Computed values

trigonal Ga6PN5 (P31m, #157) was studied in WC, where its CBM effective mass equals 0.13 m_e.
rhombohedral GeBi2Te4 (R3m, #160) was studied in MS2 (remark: doubtful), where its CBM effective mass equals 0.12 m_e.